Simulation summary

GLLB-SC predicts that trigonal ZrSnPtS6 (space group P-31c, #163) has an average electron effective mass of 1.13 m_e.

r²SCAN gives rhombohedral InGaSb2 (space group R-3m, #166) a mean density of states in a window of roughly ±0.2 eV centred on EF of 0.566 states/eV per atom and a Fermi-surface average of vF of 8.913 10⁵ m/s.

PBEsol+D3(BJ) gives fcc Ag (+1.5% biaxial strain in the (111) plane, other dimensions held) a mean density of states in a window of roughly ±0.2 eV centred on EF of 0.259 states/eV per atom, a Fermi-surface average of vF of 14.25 10⁵ m/s, a strain energy per atom of 6.454 meV atom⁻¹ and an average of the two in-plane principal stresses (tension taken as positive) of 4.452 GPa.

r²SCAN gives cubic Mg2Sc6O (space group Fm-3m, #225) (-1.2% biaxial strain in the (001) plane) a volumetric mass density of 2.989 g/cm^3, a mean distance to the closest neighbouring atom of 2.434 Å, a shortest Mg–X distance (X in the first shell) of 3.178 Å, a distance from magnesium to the furthest atom in its first coordination sphere of 3.215 Å and a relative change in the (001) interplanar spacing of 1.107 %.

HSE gives rhombohedral Zr2Ti2CN3 (space group R3m, #160) a mean density of states in a window of roughly ±0.2 eV centred on EF of 0.277 states/eV per atom.

r²SCAN predicts that CaMgMn4O10 (space group Amm2) (remark: not the ground state) has a V/N of 13 Å³/atom.

GGA-PBEsol gives monoclinic Pt16BiAs (space group C2/m, #12) an average distance from the As site to its 12 nearest neighbors of 2.788 Å.

HSE predicts that tetragonal Ir5Cu (space group P4/mmm, #123) has a calculated energy band gap of 0.0 eV.

DFT-LDA gives orthorhombic Cu4Zn2SiGeS8 (space group Amm2, #38) an average electron effective mass of 0.17 m_e.

rev-vdW-DF2 predicts that trigonal Hf3SeTe5 (space group P3m1, #156) has a mean density of states in a window of roughly ±0.2 eV centred on EF of 0.270 states/eV per atom.

HSE12s predicts that tetragonal Mg2GdCu (space group I4/mmm, #139) has a polycrystalline longitudinal elastic wave velocity vl of 3.387 km s⁻¹, a vt (polycrystal) of 1.531 km s⁻¹ and an elastic-constant Debye temperature TD of 184.5 K.

r²SCAN gives SnSi4C (space group Imm2) (-2.4% biaxial strain in the (001) plane) a mean density of states in a window of roughly ±0.2 eV centred on EF of 0.201 states/eV per atom, a strain energy per atom of 11.24 meV atom⁻¹ and an average of the two in-plane principal stresses (tension taken as positive) of -3.697 GPa.

HSE06+D3 predicts that orthorhombic PSF3 (space group Pmn21, #31) (at 4 GPa) has a distance from sulfur to the furthest atom in its first coordination sphere of 1.852 Å and a relative change in volume ΔV/V0 of -23.18 %.

HSEsol gives HfZrPdS6 (space group P1) (-2% biaxial strain in the (010) plane) a calculated energy band gap of 1.2 eV.

optB86b-vdW predicts that orthorhombic CaCu2O3 (space group Pmmn, #59) has a mean density of states in a window of roughly ±0.4 eV centred on EF of 0.287 states/eV per atom.

DFT-LDA predicts that tetragonal CaLaMn4As4 (space group P4/mmm, #123) (remark: doubtful: it includes the strain energy of another functional's geometry) has an E_f of -0.4 eV/atom.

SevenNet-0 (machine-learned potential) predicts that trigonal MgBeZn4Se6 (space group P3m1, #156) has an E_f of -0.8 eV/atom.

r²SCAN gives rhombohedral Co4Ga3Pb (space group R-3m, #166) a mean density of states in a window of roughly ±0.2 eV centred on EF of 0.643 states/eV per atom, an arithmetic mean of the Voigt and Reuss shear moduli of 44.12 GPa, an E_VRH of 119.6 GPa, a C11 of 273.7 GPa, a C12 of 118.4 GPa and a C13 of 101.3 GPa.

GGA-PBEsol gives orthorhombic NiCuAl (space group Imma, #74) an E_f of -0.2 eV/atom.

r2SCAN+D3(BJ) gives orthorhombic HfSTe (space group Aem2, #39) (+4.5% shear strain between [001] and [010]) a mean distance to the closest neighbouring atom of 2.635 Å, a shortest Hf–X distance (X in the first shell) of 2.523 Å and a distance from hafnium to the furthest atom in its first coordination sphere of 2.553 Å.

r²SCAN gives MgLa3O (space group Pm-3m) (-2% uniaxial strain along [001]) a V/N of 27 Å³/atom.

MACE-MPA-0 (machine-learned potential) predicts that Ta5WV4 (space group P4/mmm) has a bulk elastic modulus of 195 GPa.

PET-OMat-S (machine-learned potential) gives monoclinic In2SnI4 (space group C2/m, #12) a bulk elastic modulus of 9 GPa.

HSE gives a freestanding sheet of Bi2Sb2STe5 an ionization potential of 5.3 eV.